Calculated properties

According to HSE06, PbMnO(BO3) (Pnma) has a high-frequency dielectric constant of 4.42, a refractive index n of 2.10, a birefringence magnitude of 0.179, a below-gap reflectance of 0.126 and an electronic polarizability volume of 11.1 Å³ per formula unit.
At the r²SCAN and r²SCAN+rVV10 level, Ge₈Te₇Se (R3m, rhombohedral) shows a high-frequency dielectric constant of 34.9, an ε_0 − ε_∞ of 45.2, a refractive index n of 5.91, a birefringence magnitude of 0.662, a below-gap reflectance of 0.505 and an electronic polarizability volume of 93.9 Å³ per formula unit.